HSE run on CuAg3S2 (space group #88), biaxial ε∥ = +0.8%, (001) plane (remark: doubtful) finished: extinction coefficient at 589 nm = 0.086
GGA-PBEsol run on Ag2LiPt5 (space group #139) finished: density of states within about 0.2 eV of the Fermi level = 0.630 states/eV per atom
GGA-PBEsol run on As2TeO6 (space group Cmce) finished: onset of strong absorption (10 per μm) = 2.925 eV, reflectance at 589 nm = 16.38 %, refractive index at 589 nm = 2.343, extinction coefficient at 589 nm = 0.179, refractive index at 193 nm = 2.269, extinction coefficient at 193 nm = 0.961
r²SCAN run on Al2InC (space group #194), under an applied pressure of 6 GPa finished: change in volume = -4.841 %